crystal	case	method	remark	desorption energy (E$_{des}$) of the etch product [eV]
fluorinated (110) face of rutile-phase SnO$_2$ carrying 9.3 fluorine atoms per square nanometer	reaction Sn(THF)* + 4 F* → Sn vacancy + SnF4(THF)(g) at a top Sn atom (originally bonded to 5 O and 1 F), A = 1.29 nm² per surface cell	rev-vdW-DF2//r²SCAN+rVV10	not checked against measurements; a state may be metastable; sensitive to the slab's thickness	3.09